crystal	system	method	remark	+2/+1 transition level above the VBM of bixbyite In2O3 [eV]	+2/0 transition level above the VBM of bixbyite In2O3 [eV]	+1/0 transition level above the VBM of bixbyite In2O3 [eV]
V_O near the a-Al2O3/bixbyite-In2O3(001) interface	in bixbyite In2O3, 2.4 Å from interface 1	r²SCAN	one site in one model; one charge is only metastable; the same calculation in HSE06 missed its lab check	2.06	1.97	1.87